DFT results

triclinic Lu2HfO5 (No. 2) by DD-r2SCANH with spin-orbit coupling => theoretical VBM–CBM gap 6.69 eV
tetragonal MgRuGe (No. 129) by DFT (PBE) => volume 17.6 Å³ per atom
TlAg2PSe4 (I-42m) by r2SCAN+rVV10 => ρ 6.35 g/cm3, decomposition energy (negative if stable) 12 meV per atom, cohesive energy per atom 3.11 eV/atom
cubic Rb2SnBr6 by hybrid DFT (HSE06) => theoretical smallest direct gap 2.23 eV
YHg2 (P6/mmm) by DFT (PBE) => ρ 11.11 g/cm3, cohesive energy per atom 1.94 eV/atom, density of states at the Fermi energy 0.64 per eV per atom
tetragonal Na2InAlTe4 (No. 82) by DFT (r2SCAN) => modulus of rigidity (G) 7.1 GPa, E-modulus 19.2 GPa
monoclinic CrFeGe2 (No. 4) by DFT (r2SCAN) => formation energy from the elements 0.06 eV/atom
rhombohedral Ba3Se2Cl2 (No. 166) by DFT (r2SCAN) => high-frequency dielectric constant ε_∞ (r2SCAN) 3.87
rhombohedral FeRuF6 (No. 148) by DFT (r2SCAN) => maximum local magnetic moment 3.90 μ_B, magnetization 0.00 T, energy of the lowest non-ferromagnetic order relative to the ferromagnetic state -6 meV per magnetic atom
orthorhombic AgLa4BiO4 (No. 65) by DFT (PBE) => volume 23.0 Å³ per atom
Cs3Au2Br (Cmcm) by r2SCAN+rVV10 => ρ 5.95 g/cm3, decomposition energy (negative if stable) 41 meV per atom, cohesive energy per atom 2.76 eV/atom
CsNiAsO4 (R-3) by r2SCAN+U => magnetic moment 0.00 μB per atom
ZnMnCrO4 (P43) by DFT (r2SCAN) => magnetic moment 0.00 μB per atom
trigonal AlRhTe (No. 164), spin-restricted by r2SCAN+rVV10 => formation energy from the elements -0.51 eV/atom
trigonal GdYO3 (No. 156) by DFT (r2SCAN) => ρ 7.05 g/cm3, decomposition energy (negative if stable) 45 meV per atom, cohesive energy per atom 7.08 eV/atom
orthorhombic Li7N2F (No. 63) by DFT (r2SCAN) => formation energy from the elements -0.95 eV/atom
tetragonal KH4Cl5 (No. 88) by r2SCAN+rVV10 => volume 23.4 Å³ per atom
monoclinic Sc2RuSi2 (No. 12) by DFT (r2SCAN) => bulk modulus B_0 129 GPa
Cu2S (Fm-3m), no spin by DFT (r2SCAN) => ρ 6.26 g/cm3, cohesive energy per atom 3.71 eV/atom, density of states at the Fermi energy 0.01 per eV per atom [expt.: Cu2S (phase not stated): cohesive energy = 3.55 eV per atom (heats of formation); Cu2S (β, cubic CaF2 type, Fm-3m): density = 5.6 g/cm³]
orthorhombic TiP2S6 (No. 43) by DD-r2SCANH => theoretical VBM–CBM gap 2.81 eV
LiIrSi (I4mm) by DFT (PBE) => volume 12.4 Å³ per atom
tetragonal Pb2FeVO6 (No. 107) by r2SCAN+U => volume 13.2 Å³ per atom
cubic CsAuF6 (No. 216) by DFT (r2SCAN) => volume 23.6 Å³ per atom
orthorhombic Sr2FeO2(BO3) (No. 62) by DFT (r2SCAN) => formation energy from the elements -2.68 eV/atom
Ti2CoAl (Fm-3m) by DFT (PBE) => ρ 5.06 g/cm3, decomposition energy (negative if stable) 141 meV per atom, cohesive energy per atom 5.06 eV/atom, density of states at the Fermi energy 0.30 per eV per atom
KU2O6 (P212121) by r2SCAN+U => volume 16.9 Å³ per atom
tetragonal K2MoCl4 (No. 123) by HSEsol => theoretical VBM–CBM gap 3.06 eV
Fe2O3 (Imma) by hybrid DFT (HSE06) => theoretical VBM–CBM gap 2.56 eV [expt.: Fe2O3 (hematite, R-3c): band gap = 2.2 eV]
monoclinic LiCaVO4 (No. 9) by r2SCAN+rVV10 => ρ 3.15 g/cm3, decomposition energy (negative if stable) 14 meV per atom, cohesive energy per atom 5.78 eV/atom
orthorhombic SrCa3S4 (No. 65) by HSEsol => theoretical smallest direct gap 3.22 eV, ρ 2.96 g/cm3, decomposition energy (negative if stable) 14 meV per atom
rhombohedral InVMoO7 (No. 146) by DFT (r2SCAN) => formation energy from the elements -2.18 eV/atom
tetragonal TlBr2 (No. 88) by r2SCAN+rVV10 => theoretical smallest direct gap 1.90 eV